trigonal VNb6TaC4 in P3m1
functional: HSE06
computed E_gap: 0.0 eV

orthorhombic SnCdAg2S2Se2 in Ama2
functional: PBEsol
computed E_gap: 0.0 eV

KLaO2 in P63/mmc, on the lattice of KYO2
functional: PBEsol
effective mass of electrons: 0.84 m_0

tetragonal NaHSe in P4/nmm
functional: HSE06+BSE
binding energy of the first direct exciton: 0.780 eV
optical gap (lowest bright exciton): 2.693 eV
onset energy of strong light absorption (abs. coeff. 10/μm): 2.592 eV
R at 589 nm: 13.96 %
RI at 589 nm: 2.193

tetragonal Au2LaSi2 in P4/nmm
functional: PBEsol
K_0: 122 GPa

cubic USi3 in Pm-3m
functional: r2SCAN
C44: 114.6 GPa
Poisson's ratio (Voigt–Reuss–Hill average): 0.202
longitudinal sound velocity v_l (polycrystalline): 5.694 km s⁻¹
speed of sound (shear waves, polycrystal): 3.479 km s⁻¹
elastic Debye temperature θ_D: 453.1 K

monoclinic Ni2BC in Pm
functional: PET-OMat-S (machine-learned potential)
mean atomic volume: 8 Å3/atom

rhombohedral In2MgSiO6 in R-3, at the lattice parameters of MgY2SiO6
functional: optB88-vdW
hole effective mass m_h* harmonically averaged over directions: 2.218 m_0

hexagonal IrTiGe in P-62m
functional: TM
mean atomic volume: 15 Å3/atom

tetragonal SnLa4Se3 in I4/mmm, -1.5% [110] uniaxial strain
functional: r2SCAN
lattice parameter a: 6.224 angstrom
length of lattice vector c: 12.49 angstrom
crystal density: 6.256 g cm⁻³
average distance from each atom to its closest neighbor: 3.099 angstrom
minimum first-shell distance around La: 3.077 angstrom
maximum distance from La to its first-shell neighbors: 3.168 angstrom

InGa2TeSe2, sheet
functional: WC
effective mass of electrons: 0.16 m_0

Ga5NAs3P in R3m
functional: HSE06
electronic DOS in a window of about ±0.2 eV centered on the Fermi energy: 0.029 states/eV per atom

Hf2GaSi2 in Immm
functional: PBEsol
formation energy from the elements: -0.7 eV/atom

rhombohedral AgK5As2 in R-3m
functional: PET-OMat-S+D3(BJ) (machine-learned potential)
K_0: 20 GPa

Ruddlesden-Popper ZrBa2O4, +2% [001] uniaxial strain
functional: HSE06
average lateral strain: -0.463 %

monoclinic Al5RhTi2 in C2/m
functional: PET-OMat-S (machine-learned potential)
remark: without LO-TO splitting
maximum zone-center phonon frequency (no LO-TO splitting): 374 cm^-1